Calculated properties

Ag2GaY4Zn (R-3m) by r²SCAN -> elastic stiffness coefficient c33 121.6 GPa, elastic stiffness coefficient c44 29.44 GPa, Voigt-Reuss-Hill Poisson ratio ν_VRH 0.301, polycrystalline longitudinal sound velocity 4.255 km s⁻¹, shear sound speed (polycrystalline) 2.269 km s⁻¹, Debye characteristic temperature from elastic data 263.8 K
RbCoO2 (P63/mmc) by GGA-PBEsol -> elastic stiffness coefficient c33 247.0 GPa, elastic stiffness coefficient c44 60.57 GPa, Voigt-Reuss-Hill Poisson ratio ν_VRH 0.258, polycrystalline longitudinal sound velocity 6.287 km s⁻¹, shear sound speed (polycrystalline) 3.590 km s⁻¹, Debye characteristic temperature from elastic data 522.7 K
CoNiZr4 (I422) by r²SCAN -> elastic stiffness coefficient c33 162.8 GPa, elastic stiffness coefficient c44 27.65 GPa, Voigt-Reuss-Hill Poisson ratio ν_VRH 0.407, polycrystalline longitudinal sound velocity 4.593 km s⁻¹, shear sound speed (polycrystalline) 1.817 km s⁻¹, Debye characteristic temperature from elastic data 232.9 K
Cl3Sc (P63/m) by GGA-PBEsol -> elastic stiffness coefficient c33 118.5 GPa, elastic stiffness coefficient c44 6.65 GPa, Voigt-Reuss-Hill Poisson ratio ν_VRH 0.220
O4Sr2W (I4/mmm) by GGA-PBEsol -> elastic stiffness coefficient c33 249.4 GPa, elastic stiffness coefficient c44 53.63 GPa, Voigt-Reuss-Hill Poisson ratio ν_VRH 0.302, polycrystalline longitudinal sound velocity 5.925 km s⁻¹, shear sound speed (polycrystalline) 3.155 km s⁻¹, Debye characteristic temperature from elastic data 435.9 K
Al3AsGaP3 (P3m1) by r²SCAN -> elastic stiffness coefficient c33 184.8 GPa, elastic stiffness coefficient c44 40.51 GPa, Voigt-Reuss-Hill Poisson ratio ν_VRH 0.257, Vickers hardness (empirical model) 7.549 GPa, polycrystalline longitudinal sound velocity 6.966 km s⁻¹, shear sound speed (polycrystalline) 3.986 km s⁻¹
AgAl2S4 (P-42m) by r²SCAN -> elastic stiffness coefficient c33 62.03 GPa, elastic stiffness coefficient c44 16.26 GPa, Voigt-Reuss-Hill Poisson ratio ν_VRH 0.348
Al4RhRu2 (R-3m) by GGA-PBEsol -> elastic stiffness coefficient c33 289.1 GPa, elastic stiffness coefficient c44 46.58 GPa, Voigt-Reuss-Hill Poisson ratio ν_VRH 0.328, polycrystalline longitudinal sound velocity 6.234 km s⁻¹, shear sound speed (polycrystalline) 3.157 km s⁻¹, Debye characteristic temperature from elastic data 431.4 K
Ru6CoSi7 (P4/mmm) by HSE06 -> elastic stiffness coefficient c33 564.1 GPa, elastic stiffness coefficient c44 49.82 GPa, Voigt-Reuss-Hill Poisson ratio ν_VRH 0.353, polycrystalline longitudinal sound velocity 6.916 km s⁻¹, shear sound speed (polycrystalline) 3.297 km s⁻¹, Debye characteristic temperature from elastic data 483.0 K
Al5CoNi4 (P4/mmm) by GGA-PBEsol -> elastic stiffness coefficient c33 216.6 GPa, elastic stiffness coefficient c44 129.6 GPa, Voigt-Reuss-Hill Poisson ratio ν_VRH 0.313, polycrystalline longitudinal sound velocity 6.745 km s⁻¹, shear sound speed (polycrystalline) 3.520 km s⁻¹, Debye characteristic temperature from elastic data 517.5 K
Ni3P-type GeTa3 by GGA-PBEsol -> elastic stiffness coefficient c33 354.0 GPa, elastic stiffness coefficient c44 70.24 GPa, Voigt-Reuss-Hill Poisson ratio ν_VRH 0.335, polycrystalline longitudinal sound velocity 4.598 km s⁻¹, shear sound speed (polycrystalline) 2.292 km s⁻¹, Debye characteristic temperature from elastic data 297.8 K
NbAuMg (P63/mmc) by GGA-PBEsol -> elastic stiffness coefficient c33 263.6 GPa, elastic stiffness coefficient c44 21.32 GPa, Voigt-Reuss-Hill Poisson ratio ν_VRH 0.366, polycrystalline longitudinal sound velocity 4.243 km s⁻¹, shear sound speed (polycrystalline) 1.950 km s⁻¹, Debye characteristic temperature from elastic data 253.6 K
Al4NbRu5 (P4/mmm) by HSEsol -> elastic stiffness coefficient c33 426.3 GPa, elastic stiffness coefficient c44 119.1 GPa, Voigt-Reuss-Hill Poisson ratio ν_VRH 0.270, polycrystalline longitudinal sound velocity 6.925 km s⁻¹, shear sound speed (polycrystalline) 3.885 km s⁻¹, Debye characteristic temperature from elastic data 541.1 K
CdO2Pb4S12Sr4Zn (P-4) by GGA-PBEsol -> elastic stiffness coefficient c33 75.55 GPa, elastic stiffness coefficient c44 15.22 GPa, Voigt-Reuss-Hill Poisson ratio ν_VRH 0.313, polycrystalline longitudinal sound velocity 3.632 km s⁻¹, shear sound speed (polycrystalline) 1.896 km s⁻¹, Debye characteristic temperature from elastic data 214.6 K
BiSbSc2Ti2 (I4mm) by r²SCAN -> elastic stiffness coefficient c33 169.4 GPa, elastic stiffness coefficient c44 47.84 GPa, Voigt-Reuss-Hill Poisson ratio ν_VRH 0.275, polycrystalline longitudinal sound velocity 4.830 km s⁻¹, shear sound speed (polycrystalline) 2.690 km s⁻¹, Debye characteristic temperature from elastic data 320.6 K
FHLa2Te2 (P-6m2) by r²SCAN -> elastic stiffness coefficient c33 113.9 GPa, elastic stiffness coefficient c44 45.12 GPa, Voigt-Reuss-Hill Poisson ratio ν_VRH 0.244, polycrystalline longitudinal sound velocity 4.383 km s⁻¹, shear sound speed (polycrystalline) 2.550 km s⁻¹, Debye characteristic temperature from elastic data 293.2 K